Computed values

With DFT-LDA, we obtain for orthorhombic CsKPdBr4 (No. 47) (remark: doubtful: it includes the strain energy of another functional's geometry) an enthalpy of mixing ΔH_mix from the P4/mmm end members K2PdBr4 and Cs2PdBr4 of 4.827 meV atom⁻¹.